DFT results

Crystal & Space group & System & Theory & Remark & Highest-frequency Γ mode without LO–TO splitting [cm^-1] \\
\hline
Cu$_{3}$AsS$_{4}$ & I$\bar{4}$2m & under uniaxial strain of +3% in the [100] direction, other dimensions fixed & PBEsol & without LO-TO splitting & 311 \\